HSE06 on r2SCAN geometries gives silicon-doped β-Ga₂O₃ (C2/m) at a doping level of 9.5×10²⁰ cm⁻³ (2.5% of the gallium sites) (ordered array of neutral impurities, 4 nearest-neighbor O, pure host's r2SCAN lattice, spin-orbit coupling neglected) (remark: not checked against measurements) a Fermi level above the conduction band edge (undoped host with as many electrons in rigid bands) of 1.044 eV and a density of states at the Fermi level (undoped host with as many electrons in rigid bands) of 1.7e+21 per eV per cm³.

LAK on r2SCAN geometries predicts that P63mc 4H-SiC with 1.56% substitution of Si by Sb (7.6×10²⁰ cm⁻³) (neutral dopant in a periodic supercell, hexagonal site with 4 C neighbors, undoped r2SCAN lattice parameters, 3m site symmetry, without SOC) (remark: not checked against measurements; another form is close in energy, and other methods may prefer it) has a Fermi level above the conduction band edge (undoped host with as many electrons in jellium) of 0.285 eV.

TASK on r2SCAN geometries gives S-doped InAs (F-43m, 6.6×10²⁰ cm⁻³, 3.7% of As sites substituted) (periodic impurity array (q = 0), undoped r2SCAN+rVV10 latt. params., w/o SOC) (remark: not checked against measurements; the Fermi level is uncertain; the sampled k-points may miss some valleys) a Fermi level above the conduction band edge of 1.312 eV.

r2SCAN predicts that Ge:As (Fd-3m, [As] = 8.1×10²⁰ cm⁻³, 1.85% of Ge sites) (periodically repeated neutral dopants, lattice constants fixed at the undoped r2SCAN values, no SOC, L-point conduction band edge) (remark: not checked against measurements; the sampled k-points may miss some valleys) has a Fermi level above the conduction band edge (undoped host with as many electrons in jellium) of 0.432 eV.

HSE06 on r2SCAN geometries predicts that In2O3 (Ia-3) with Ge on 6.25% of the In sites (1.9×10²¹ cm⁻³) (periodic array of neutral dopants, site beside 6 O, at the undoped r2SCAN lattice, site symmetry -3, no spin-orbit coupling) (remark: not checked against measurements; another form is close in energy, and other methods may prefer it) has a Fermi level above the conduction band edge (undoped host with as many electrons in rigid bands) of 1.708 eV and a density of states at the Fermi level (undoped host with as many electrons in rigid bands) of 2.3e+21 per eV per cm³.

TASK on r2SCAN geometries predicts that R3m-phase InGaZnO₄ doped on the Zn site at Sb/(Sb + Zn) = 11.1 at.% (1.4×10²¹ Sb atoms/cm³) (Ga and Zn on separate crystal planes, periodically arranged neutral dopants, cell fixed to the undoped r2SCAN one, spin-orbit interaction omitted) (remark: not checked against measurements) has a Fermi level above the conduction band edge of 0.915 eV.

r2SCAN gives R3m InGaZnO₄ with Ti substituted for 6.25% of the In atoms (7.7×10²⁰ cm⁻³) (Ga and Zn on separate crystal planes, periodically arranged neutral dopants, cell fixed to the undoped r2SCAN one, spin-orbit interaction omitted) (remark: not checked against measurements) a Fermi level above the conduction band edge (undoped host with as many electrons in jellium) of 1.003 eV.

HSE06 on r2SCAN geometries gives β-Ga2O3 (C2/m) with Ge on 4.17% of the Ga sites (1.6×10²¹ cm⁻³) (periodic array of neutral dopants, site beside 4 O, at the undoped r2SCAN lattice, site symmetry m, no spin-orbit coupling) (remark: not checked against measurements; another form is close in energy, and other methods may prefer it) a Fermi level above the conduction band edge of 1.409 eV.

r2SCAN gives cubic SiC (3C, F-43m) doped with 4.5×10²⁰ cm⁻³ Te (0.926% of the Si sites) (neutral dopants in a periodic supercell, undoped r2SCAN lattice parameters, without SOC) (remark: not checked against measurements) a Fermi level above the conduction band edge (undoped host with as many electrons in rigid bands) of 0.468 eV and a density of states at the Fermi level (undoped host with as many electrons in rigid bands) of 3.1e+21 per eV per cm³.

HSE06 on r2SCAN geometries gives hexagonal GaN (P63mc) in which Ge substitutes for 2.08% of the Ga (dopant concentration 9.2×10²⁰ cm⁻³) (neutral dopants in a periodic supercell, undoped r2SCAN lattice parameters, without SOC) (remark: not checked against measurements) a Fermi level above the conduction band edge (undoped host with as many electrons in jellium) of 1.187 eV.

r2SCAN gives Te-doped GaAs (F-43m, 8.1×10²⁰ cm⁻³, 3.7% of As sites substituted) (neutral dopants in a periodic supercell, undoped r2SCAN lattice parameters, without SOC) (remark: not checked against measurements) a Fermi level above the conduction band edge (undoped host with as many electrons in rigid bands) of 0.783 eV and a density of states at the Fermi level (undoped host with as many electrons in rigid bands) of 3.8e+21 per eV per cm³.

TASK on r2SCAN geometries gives ZnO:Ga (P63mc, [Ga] = 1.2×10²¹ cm⁻³, 2.78% of Zn sites) (neutral dopants in a periodic supercell, undoped r2SCAN lattice parameters, without SOC) (remark: not checked against measurements) a Fermi level above the conduction band edge (undoped host with as many electrons in rigid bands) of 1.139 eV and a density of states at the Fermi level (undoped host with as many electrons in rigid bands) of 2e+21 per eV per cm³.

r2SCAN predicts that Sb-doped SiGe (F-43m, 7.3×10²⁰ cm⁻³, 3.12% of Si sites substituted) (ordered-alloy model without spin-orbit coupling, periodic arrangement of neutral dopant atoms, undoped bulk r2SCAN cell dimensions) (remark: not checked against measurements) has a Fermi level above the conduction band edge (undoped host with as many electrons in rigid bands) of 0.234 eV and a density of states at the Fermi level (undoped host with as many electrons in rigid bands) of 4.9e+21 per eV per cm³.

HSE06 on r2SCAN geometries gives ZnO (P63mc) with In on 6.25% of the Zn sites (2.6×10²¹ cm⁻³) (periodic array of neutral dopants, at the undoped r2SCAN lattice, no spin-orbit coupling) (remark: not checked against measurements; the Fermi level is uncertain) a Fermi level above the conduction band edge of 1.764 eV.

TASK on r2SCAN geometries gives In2O3 (Ia-3) with Si on 3.12% of the In sites (9.5×10²⁰ cm⁻³) (periodic array of neutral dopants, site beside 6 O, at the undoped r2SCAN lattice, site symmetry -3, no spin-orbit coupling) (remark: not checked against measurements; another form is close in energy, and other methods may prefer it) a Fermi level above the conduction band edge of 1.103 eV.

LAK on r2SCAN geometries gives SnO2 (P42/mnm) with As on 6.25% of the Sn sites (1.7×10²¹ cm⁻³) (periodic array of neutral dopants, at the undoped r2SCAN lattice, no spin-orbit coupling) (remark: not checked against measurements) a Fermi level above the conduction band edge (undoped host with as many electrons in jellium) of 1.542 eV.

LAK on r2SCAN geometries gives R3m-phase InGaZnO₄ doped on the Ga site at Nb/(Nb + Ga) = 25 at.% (3.1×10²¹ Nb atoms/cm³) (crystalline, Ga and Zn in distinct layers, ordered neutral dopants, lattice constants fixed at pristine r2SCAN values, dopant site symmetry m, SOC neglected) (remark: not checked against measurements; another form is close in energy, and other methods may prefer it; dopant states pin the Fermi level, so the carrier count is an estimate) a Fermi level above the conduction band edge (undoped host with as many electrons in rigid bands) of 1.667 eV and a density of states at the Fermi level (undoped host with as many electrons in rigid bands) of 2.6e+21 per eV per cm³.

LAK on r2SCAN geometries predicts that Bi-doped SiGe (F-43m, 7.3×10²⁰ cm⁻³, 3.12% of Ge sites substituted) (ordered-alloy model without spin-orbit coupling, periodic arrangement of neutral dopant atoms, undoped bulk r2SCAN cell dimensions) (remark: not checked against measurements) has a Fermi level above the conduction band edge (undoped host with as many electrons in jellium) of 0.226 eV.

HSE06 on r2SCAN geometries predicts that Sb-doped SiGe (F-43m, 8.7×10²⁰ cm⁻³, 3.7% of Ge sites substituted) (ordered-alloy model without spin-orbit coupling, periodic arrangement of neutral dopant atoms, undoped bulk r2SCAN cell dimensions) (remark: not checked against measurements) has a Fermi level above the conduction band edge (undoped host with as many electrons in jellium) of 0.269 eV.

HSE06 on r2SCAN geometries gives the Ia-3 phase of In₂O₃ in which silicon substitutes for 6.25% of the indium atoms (1.9×10²¹ dopants per cm³) (periodic supercell, dopant charge state q = 0, site next to 6 O, undoped r2SCAN cell parameters, site point group -3, SOC not included) (remark: not checked against measurements; another form is close in energy, and other methods may prefer it) a Fermi level above the conduction band edge (undoped host with as many electrons in rigid bands) of 1.708 eV and a density of states at the Fermi level (undoped host with as many electrons in rigid bands) of 2.3e+21 per eV per cm³.

TASK on r2SCAN geometries predicts that the P-4m2 phase of Si₃Ge in which arsenic substitutes for 12.5% of the germanium atoms (1.5×10²¹ dopants per cm³) (ordered-alloy model without spin-orbit coupling, periodic arrangement of neutral dopant atoms, undoped bulk r2SCAN cell dimensions) (remark: not checked against measurements; the sampled k-points may miss some valleys) has a Fermi level above the conduction band edge of 0.686 eV.

HSE06 on r2SCAN geometries predicts that hexagonal GaN (P63mc) in which O substitutes for 2.08% of the N (dopant concentration 9.2×10²⁰ cm⁻³) (neutral dopants in a periodic supercell, undoped r2SCAN lattice parameters, without SOC) (remark: not checked against measurements) has a Fermi level above the conduction band edge of 1.142 eV.

r2SCAN gives ZnO:Zr (P63mc, [Zr] = 2.6×10²¹ cm⁻³, 6.25% of Zn sites) (neutral dopants in a periodic supercell, undoped r2SCAN lattice parameters, without SOC) (remark: not checked against measurements) a Fermi level above the conduction band edge of 2.280 eV.

r2SCAN predicts that P42/mnm SnO₂ containing 5.7×10²⁰ Cl atoms/cm³ in place of 1.04% of the O atoms (periodic dopants (q = 0, site sym. mm2), undoped r2SCAN cell, w/o SOC) (remark: not checked against measurements; another form is close in energy, and other methods may prefer it) has a Fermi level above the conduction band edge (undoped host with as many electrons in rigid bands) of 0.899 eV and a density of states at the Fermi level (undoped host with as many electrons in rigid bands) of 1.2e+21 per eV per cm³.

TASK on r2SCAN geometries gives a 3C-SiC crystal (F-43m) with 1.8×10²¹ nitrogen atoms per cubic centimeter incorporated on 3.7% of its carbon sites (neutral dopants in a periodic supercell, undoped r2SCAN lattice parameters, without SOC) (remark: not checked against measurements) a Fermi level above the conduction band edge of 0.745 eV.

HSE06 on r2SCAN geometries gives ZnO:Al (P63mc, [Al] = 1.2×10²¹ cm⁻³, 2.78% of Zn sites) (neutral dopants in a periodic supercell, undoped r2SCAN lattice parameters, without SOC) (remark: not checked against measurements) a Fermi level above the conduction band edge (undoped host with as many electrons in jellium) of 1.214 eV.

r2SCAN gives R3m-phase InGaZnO₄ doped on the Zn site at Ge/(Ge + Zn) = 25 at.% (3.1×10²¹ Ge atoms/cm³) (Ga and Zn on separate crystal planes, periodically arranged neutral dopants, cell fixed to the undoped r2SCAN one, spin-orbit interaction omitted) (remark: not checked against measurements; the Fermi level is uncertain) a Fermi level above the conduction band edge of 2.637 eV.

LAK on r2SCAN geometries predicts that P-doped SiGe (F-43m, 8.7×10²⁰ cm⁻³, 3.7% of Si sites substituted) (ordered-alloy model without spin-orbit coupling, periodic arrangement of neutral dopant atoms, undoped bulk r2SCAN cell dimensions) (remark: not checked against measurements) has a Fermi level above the conduction band edge (undoped host with as many electrons in jellium) of 0.252 eV.

r2SCAN gives ZnO:Nb (P63mc, [Nb] = 2.6×10²¹ cm⁻³, 6.25% of Zn sites) (neutral dopants in a periodic supercell, undoped r2SCAN lattice parameters, without SOC) (remark: not checked against measurements; the Fermi level is uncertain) a Fermi level above the conduction band edge of 1.697 eV.

LAK on r2SCAN geometries gives 3C-SiC (F-43m) with Sb on 6.25% of the C sites (3.0×10²¹ cm⁻³) (periodic array of neutral dopants, at the undoped r2SCAN lattice, no spin-orbit coupling) (remark: not checked against measurements) a Fermi level above the conduction band edge (undoped host with as many electrons in rigid bands) of 0.940 eV and a density of states at the Fermi level (undoped host with as many electrons in rigid bands) of 5.6e+21 per eV per cm³.

TASK on r2SCAN geometries predicts that tin-doped β-Ga₂O₃ (C2/m) at a doping level of 9.5×10²⁰ cm⁻³ (2.5% of the gallium sites) (ordered array of neutral impurities, 6 nearest-neighbor O, pure host's r2SCAN lattice, spin-orbit coupling neglected) (remark: not checked against measurements) has a Fermi level above the conduction band edge (undoped host with as many electrons in rigid bands) of 0.971 eV and a density of states at the Fermi level (undoped host with as many electrons in rigid bands) of 1.8e+21 per eV per cm³.

HSE06 on r2SCAN geometries predicts that InAs (F-43m) with S on 3.12% of the As sites (5.6×10²⁰ cm⁻³) (periodic array of neutral dopants, at the undoped r2SCAN+rVV10 lattice, no spin-orbit coupling) (remark: not checked against measurements) has a Fermi level above the conduction band edge (undoped host with as many electrons in rigid bands) of 1.359 eV and a density of states at the Fermi level (undoped host with as many electrons in rigid bands) of 3e+21 per eV per cm³.